Calculated properties

Calculations on BaCaTiRuO6 [Pmmm, orthorhombic] with LDA yield an average distance from Ca to its 12 nearest neighbors of 2.703 angstrom.